First-principles data

Ta9Co2S6 in P-62m, Ni substituting for Co, 1 in 4 | HISS | N(E) within ~0.4 eV of E_F: 0.319 states/eV per atom